Crystal, Functional, Remark, Log10 of the forward rate constant in s⁻¹ (200 °C), Log10 of the forward rate constant in s⁻¹ (300 °C), Log10 of the forward rate constant in s⁻¹ (400 °C), "Log10 of the backward rate constant in s⁻¹ (300 °C, per site at unit coverages)", Log10 of the reaction probability per collision from the gas (300 °C)
dissociation of adsorbed SiH2Br2 into adsorbed SiH2Br and Br on Mo(110), harmonic transition-state theory on RPBE//rev-vdW-DF2, it probably has a faster way to split; further bonds break past the saddle, 11.1, 11.4, 11.7, 1.6, 0.0
dissociation of adsorbed CH3CH2I into adsorbed C2H5 and I on Ru(0001), harmonic transition-state theory on optB88-vdW//rev-vdW-DF2, the same calculation in rev-vdW-DF2 missed its lab check on barriers; further bonds break past the saddle, 12.6, 12.7, 12.7, -0.3, 0.0